Calculated properties

WRu2Al (Fm-3m) was studied in DFT (LDA), where its volume equals 13.7 Å³/atom. ordered Mg0.5Zn0.5O (R3m, #160) (+2.25% axial strain in the [11-20] direction) was studied in PBE+D3, where its volume equals 12.3 Å³/atom. ThCr2Si2-type As2BaNi2 was studied in DFT-PBEsol, where its volume equals 19.3 Å³/atom. Within DFT-PBEsol, yttrium gallium nitride (YGaN2) (P-4m2, #115) (under 7.5 GPa) is found to have a volume of 13.7 Å³/atom.